{"compound": "ScAg2In", "space_group": "Fm-3m", "system": "r2SCAN-optimized geometry", "method": "PBEsol + Boltzmann transport with a constant mean free path", "remark": "the same calculation in r2SCAN missed its lab check; the mean Hall coefficient's sign depends on the scattering that is assumed", "ordinary R_H at 295 K (low-field limit, negative if electron-like) [×10⁻¹⁰ m³/C]": 1.47}
{"compound": "the gas-phase ligand exchange WOF4 + SiH2Cl2 → WOClF3 + SiH2ClF", "method": "r2SCAN-D4//ωB97X-D3(BJ)", "remark": "not checked against measurements; part of the path wasn't followed, so the barrier may be higher", "enthalpy of activation at 298 K (singlet pathway, from separated reactants) [kJ/mol]": 48.7}
{"compound": "wurtzite-structure AlN with 6.25% cation-site occupancy by silicon and 2.08% charge-compensating metal-site vacancies", "system": "(0001) film, equibiaxial strain 0%, one SQS realization, cell contents Al44Si3N48", "method": "r2SCAN+rVV10", "crystal density [g/cm3]": 3.265, "effective polar phonon wavenumber perpendicular to c [cm-1]": 670, "effective polar phonon frequency along c [cm-1]": 616}
{"compound": "aqueous cleavage of the Al-O bond of Al(OH)2(H2O)-OSi(OH)3 (a cluster model of a silicate of Al) by oxalic acid", "system": "3 additional explicit H₂O, etchant at 1 mol L⁻¹, path starting with binding of the new group at the metal center", "method": "ωB97M-V/C-PCM//B3LYP-D4", "remark": "this method missed its lab check; includes the metal's uptake of water; the metal may hold too few waters; forms with a further bridge, which can be much lower, were left out", "ΔG of INT3 vs. separated reactants (bond intact, new ligand other than H2O on the metal, 25 °C) [kJ/mol]": -59.7, "free energy of the Al–O bond-breaking transition state TS4 relative to the isolated reactants at 25 °C [kJ/mol]": -32.3, "ΔG_PC relative to isolated reactants (T = 25 °C) [kJ/mol]": -36.7}
{"compound": "gas-phase reaction CoCl → Co + Cl", "method": "a collision-limit estimate on ωB97M-V//PBE0-D3(BJ)", "remark": "not checked against measurements; unsure, as CCSD(T) disagrees", "log10 of an upper bound on the high-pressure rate constant in s⁻¹ at 200 °C": -23.4, "log10 of an upper bound on the high-pressure rate constant in s⁻¹ at 300 °C": -16.7, "log10 of an upper bound on the high-pressure rate constant in s⁻¹ at 400 °C": -11.9}
{"compound": "amorphous InGaZnO4 of low density (4.75 g/cm³)", "system": "O atom (neighbours Zn at 1.90 Å (which has 4 O), Zn at 1.91 Å (3 O), In at 2.03 Å (6 O); 2.78 Å from the defect) at interstitial H (charge -1; as H on metal; nearest metals Zn at 1.7 Å, In at 1.9 Å, In at 3.4 Å, Zn at 3.5 Å and Ga at 3.5 Å)", "method": "DFT-r2SCAN", "remark": "such values missed their lab check; a learned potential made the glass; usually not the lowest form at this charge; includes a lasting rearrangement of the glass", "nuclear quadrupole coupling constant C_Q of ¹⁷O [MHz]": 4.93, "asymmetry parameter η of the electric field gradient tensor": 0.05}
{"compound": "cyclo[CCCH2CH2CCHCH2CH2](ads) on Ir(211)", "method": "r2SCAN+rVV10//rev-vdW-DF2", "remark": "the same calculation in rev-vdW-DF2 missed its lab check", "energy of formation from CH4(g) and H2(g) [eV]": 6.19}
{"compound": "2-atom indium nucleus on clean θ-TaN(0001) (Ta-terminated)", "system": "lowest-energy 2D structure, lying flat", "method": "DFT-PBEsol", "shortest In-In distance in the cluster [angstrom]": 2.99, "distance to the nearest surface Ta atom [angstrom]": 2.89, "net Bader charge of the cluster [e]": -0.11, "m_s of the cluster (Hirshfeld, net) [μ_B]": 0.0, "metal–support adhesion energy of the whole cluster, with the free cluster held in its adsorbed shape (positive if bound) [eV]": 5.49}
{"compound": "diamond-cubic Ge", "space_group": "Fd-3m", "system": "substitutional calcium, net charge -2, off-centre Ca in the optimised geometry, akin to an interstitial with an adjacent vacancy", "method": "DFT-r2SCAN", "on-site force constant of Ca along the softest direction [eV/Å²]": 3.6, "on-site IFC of Ca (intermediate axis) [eV/Å²]": 3.6, "largest eigenvalue of the on-site force-constant matrix of Ca [eV/Å²]": 9.2}
{"compound": "atomic F adsorbed on GaN(0001), with H on three in four of the top Ga atoms", "system": "coverage 0.95 per nm², reacted: on 1 Ga, H2 came loose from the slab, and in the surface 2 Ga-H bonds opened and 1 H-H bond formed", "method": "HSE06-D3//r2SCAN+rVV10", "remark": "not checked against measurements; the slab has an unscreened polarization field; other products may be lower", "reaction energy for chemisorption from the gas, with reaction at the surface (negative = exothermic) [eV]": -3.23}
{"compound": "wurtzite AlN co-doped with Zn (16.7% of cation sites) and Ti (16.7% of cation sites)", "system": "(0001) film, equibiaxial strain +3%, one SQS realization, cell contents Al32Zn8Ti8N48", "method": "DFT-r2SCAN", "remark": "not checked against measurements", "cell length a [angstrom]": 3.263, "unit-cell edge c [angstrom]": 4.905}
{"compound": "C2H4 adsorbate on the (010) face of fluorinated β-Ga2O3, 2.9 terminal F/nm² and 8.7 bridging F/nm²", "system": "molecular adsorption, coverage 0.73 nm⁻²", "method": "RPBE-D3//r2SCAN+rVV10", "remark": "not checked against measurements; the surface is metastable, as it has a lower form; a bond of the surface opens", "adsorption energy (negative if bound) [eV]": -0.50}
{"compound": "one F-for-Si substitution 3.2 Å deep in Mo3Si(110) with Si termination", "method": "RPBE on rescaled rev-vdW-DF2 geometries", "remark": "the same calculation in rev-vdW-DF2 missed its lab check on pure metals", "substitution energy of F for Si (F referenced to gas-phase HF minus ½ H2, Si to solid Si) [eV]": 5.20}
{"compound": "gaseous SiF(NH2)3", "system": "name: triaminofluorosilane", "method": "ωB97M-V without VV10//ωB97X-D3(BJ)", "remark": "not checked against measurements", "isotropic static electronic polarizability [Å^3]": 7.54}
{"compound": "free-standing 2H-WSe2 monolayer with Ir at the W site", "method": "rev-vdW-DF2", "remark": "a lower bound, as the guest's own compounds aren't counted; not checked against measurements", "formation energy of the neutral defect, W-rich, relative to face-centred cubic Ir [eV]": 3.16, "formation energy of the neutral defect, Se-rich, relative to face-centred cubic Ir [eV]": 1.68}
{"compound": "a-In–Ga–Zn–O with cation ratio In:Ga:Zn = 1:3:6", "system": "O atom (bonded to 2 In, 1 Ga and 1 Zn; 2.69 Å from the defect) at interstitial H (charge -1; as H on metal; nearest metals Zn at 1.7 Å, In at 1.8 Å, In at 2.7 Å, Zn at 3.3 Å and In at 3.4 Å)", "method": "LAK on r2SCAN geometries", "remark": "such values missed their lab check; a learned potential made the glass; usually not the lowest form at this charge", "nuclear quadrupole coupling constant C_Q of ¹⁷O [MHz]": -1.33}
{"compound": "the gas-phase reaction SbH2(iPr) → SbH2 + iPr", "method": "PBE0-D3(BJ)", "ΔH_diss(298 K) of the bond [kJ/mol]": 203.8, "reaction entropy at 298 K and 1 bar [J/(mol K)]": 172}
{"compound": "AuAl2", "space_group": "Fm-3m", "system": "antisite disorder, long-range order parameter 0.74, where 1 is ordered and 0 random", "method": "DFT-PBEsol", "shortest Au–Au distance [angstrom]": 2.73, "minimum interatomic distance r_min for Au-Al pairs [angstrom]": 2.46, "shortest Al–Al distance [angstrom]": 2.60}
{"compound": "OH-terminated amorphous SiO2 (4.1 OH nm⁻²)", "system": "reaction O-[C5H13O2Si]* + HfI4 → O-HfI3* + [C5H13O2Si]I at a full inhibitor layer of trimethoxy(propyl)silane (bound by Si(nPr)(OMe)3 + H* → SiC5H13O2* + CH4O; 2.8 per nm²), surface cell area 1.45 nm², p = 10 Pa", "method": "transition-state theory on rev-vdW-DF2//r2SCAN+rVV10", "remark": "not checked against measurements; a higher saddle may lie on the way; an unconfirmed saddle; one patch of a glass that a learned potential made; the separated products may be too high; the slab has a lower form; with estimated vibrations", "log10(r_net / s⁻¹) per site at 150 °C, competing reactions neglected": -33.2, "log10(r_net / s⁻¹) per site at 250 °C, competing reactions neglected": -27.1, "log10(r_net / s⁻¹) per site at 350 °C, competing reactions neglected": -22.9}
{"compound": "C54 TiSi2(001) with one adsorbed Si atom per cell", "system": "157 Å² surface cell, with a the shortest axis and c the longest", "method": "LAK + Boltzmann transport", "remark": "the same calculation in r2SCAN missed its lab check on pure metals; the bare face reconstructs in this cell", "surface diffuseness 1 − p (0 = fully specular)": 0.459, "dρ/d(1/t) per surface in the thick-film limit, averaged over transport directions [μΩ cm nm]": 7.51, "dρ/d(1/t) per surface in the thick-film limit, J ∥ [100] [μΩ cm nm]": 7.60, "dρ/d(1/t) per surface in the thick-film limit, J ∥ [010] [μΩ cm nm]": 7.43, "per-defect diffuse scattering cross section [Å²]": 30.1, "defect contribution to resistivity times film thickness, relative to the clean surface and normalized to 1 defect/nm² [μΩ cm nm]": 4.92}
{"compound": "Ti(NMe2)4 adsorbed on β-Si3N4(0001) with 6.0 NH2 and 6.0 NH per nm²", "system": "molecular adsorption, coverage 0.67 nm⁻²", "method": "ωB97M-V//r2SCAN+rVV10", "remark": "not checked against measurements", "adsorption energy (negative if bound) [eV]": -0.91}
{"compound": "Se + Xe system (two neutral atoms in free space)", "system": "lowest electronic state found, unrestricted calculation", "method": "scalar-relativistic LDA", "remark": "unlike r2SCAN's", "number of excess majority-spin electrons at a distance of 0.45 Å": 2}
{"compound": "HfF4(100) with an extra HfF4 formula unit", "system": "reaction Hf(hfac)3* + F* → HfF(hfac)3(g) at the added Hf atom (originally bonded to 6 F), surface unit cell of 1.52 nm²", "method": "HSE06-D3(BJ)//r2SCAN+rVV10", "remark": "not checked against measurements; a state may be metastable; crowded by its periodic images", "E_des(etch product) [eV]": 1.76}
{"compound": "elementary step CH3C(C)C(CH2)CH2* + * → CH3C(C)C(CH)CH2* + H* on Ru(10-15)", "method": "rev-vdW-DF2", "remark": "not checked against measurements", "energy change of the surface reaction, each species adsorbed on its own [eV]": 0.21}